DFT results

| formula | space group | system | functional | avg. NN distance r_NN [Å] | slab thickness d between the centres of the outermost atoms [Å] | shortest interatomic contact [Å] |
|---|---|---|---|---|---|---|
| (001)-oriented B33 NiZr surface | Cmcm | 4.0 Å thick film | GGA-PBEsol | 2.465 | 1.819 | 2.465 |